Simulation summary

1. aqueous equilibrium [Cu(H2O)4]⁺ + C6H6NO6³⁻ ⇌ [Cu(C6H6NO6)(H2O)]²⁻ + 3 H2O, ligand, in any protonation state: nitrilotriacetate: r²SCAN-D4/SMD//B3LYP-D4 with no outer waters (remark: the same calculation in ωB97M-V/SMD missed its lab check; the method's mean absolute error on like measurements is 8.8 log units) log10 of the stability constant at 25 °C 19.0
2. the aqueous equilibrium [Ga(H2O)6]³⁺ + C7H6N2 ⇌ [Ga(C7H6N2)(H2O)5]³⁺ + H2O, ligand, in any protonation state: benzimidazole: ωB97M-V/SMD//B3LYP-D4 with 12 explicit outer waters (remark: this method missed its lab check; the method's mean absolute error on like measurements is 1.8 log units) log10 of the stability constant at 25 °C 2.8, ΔG°_rxn(25 °C) -16.2 kJ mol⁻¹
3. [Pt(H2O)4]²⁺ + Cl⁻ = [PtCl(H2O)3]⁺ + H2O in aqueous solution: LC-ωPBE-D3(BJ)/SMD//B3LYP-D4 with no outer waters (remark: the same calculation in ωB97M-V/SMD missed its lab check; the method's mean absolute error on like measurements is 8.8 log units) log10 of the stability constant at 25 °C 17.5
4. reaction [In(H2O)6]³⁺ + C2H3O2⁻ ⇌ [In(C2H3O2)(H2O)5]²⁺ + H2O in aqueous solution, ligand, in any protonation state: acetate: ωB97M-V/SMD//B3LYP-D4 with no outer waters (remark: this method missed its lab check; the method's mean absolute error on like measurements is 8.1 log units) log10 of the stability constant at 25 °C 12.7, ΔG°_rxn(25 °C) -72.7 kJ mol⁻¹
5. [Fe(H2O)6]²⁺ + C4H4O6²⁻ = [Fe(C4H4O6)(H2O)3] + 3 H2O (aqueous), ligand, in any protonation state: L-tartrate: ωB97M-V/SMD//B3LYP-D4 with 12 explicit outer waters (remark: this method missed its lab check; the method's mean absolute error on like measurements is 1.8 log units) log10 of the stability constant at 25 °C 6.0, ΔG°_rxn(25 °C) -34.1 kJ mol⁻¹
6. the aqueous equilibrium [Fe(H2O)6]³⁺ + C6H4O2²⁻ ⇌ [Fe(C6H4O2)(H2O)4]⁺ + 2 H2O, ligand, in any protonation state: catecholate: r²SCAN-D4/SMD//B3LYP-D4 with no outer waters (remark: the same calculation in ωB97M-V/SMD missed its lab check; the method's mean absolute error on like measurements is 8.8 log units; a ligand is largely a radical, so the oxidation state is only formal) log10 of the stability constant at 25 °C 51.8
7. aqueous-phase ligand substitution step [Pt(NH3)2(H2O)2]²⁺ + NH3 ⇄ [Pt(NH3)3(H2O)]²⁺ + H2O: ωB97M-V/SMD//B3LYP-D4 with no outer waters (remark: this method missed its lab check; the method's mean absolute error on like measurements is 8.1 log units) log10 of the stability constant at 25 °C 13.4, ΔG°_rxn(25 °C) -76.4 kJ mol⁻¹
8. aqueous-phase ligand substitution step [Pd(H2O)4]²⁺ + NH2OH ⇄ [Pd(NH2OH)(H2O)3]²⁺ + H2O, ligand, in any protonation state: hydroxylamine: LC-ωPBE-D3(BJ)/SMD//B3LYP-D4 with no outer waters (remark: the same calculation in ωB97M-V/SMD missed its lab check; the method's mean absolute error on like measurements is 8.8 log units) log10 of the stability constant at 25 °C 12.4
9. reaction [Au(H2O)4]³⁺ + C2H3O2⁻ ⇌ [Au(C2H3O2)(H2O)3]²⁺ + H2O in aqueous solution, ligand, in any protonation state: acetate: r²SCAN-D4/SMD//B3LYP-D4 with 12 explicit outer waters (remark: the same calculation in ωB97M-V/SMD missed its lab check; the method's mean absolute error on like measurements is 1.9 log units) log10 of the stability constant at 25 °C 4.6
10. aqueous conversion of [Cu(H2O)4]⁺ and CH4N2S into [Cu(CH4N2S)(H2O)3]⁺ and H2O, ligand, in any protonation state: thiourea: LC-ωPBE-D3(BJ)/SMD//B3LYP-D4 with no outer waters (remark: the same calculation in ωB97M-V/SMD missed its lab check; the method's mean absolute error on like measurements is 8.8 log units) log10 of the stability constant at 25 °C 9.5
11. the aqueous equilibrium [Co(H2O)6]²⁺ + H2PO4⁻ ⇌ [Co(H2PO4)(H2O)5]⁺ + H2O, ligand, in any protonation state: phosphate: ωB97M-V/C-PCM//B3LYP-D4 with no outer waters (remark: the same calculation in ωB97M-V/SMD missed its lab check) log10 of the stability constant at 25 °C 8.8
12. displacement of 3 H2O from aqueous [Bi(H2O)8]³⁺ by one HO2⁻ anion to form [Bi(H2O2)(OH)(H2O)4]²⁺, ligand, in any protonation state: peroxide: DLPNO-CCSD(T)/CBS//B3LYP-D4 plus ωB97M-V/SMD solvation with no outer waters (remark: the same calculation in ωB97M-V/SMD missed its lab check; the method's mean absolute error on like measurements is 9.5 log units) log10 of the stability constant at 25 °C 20.9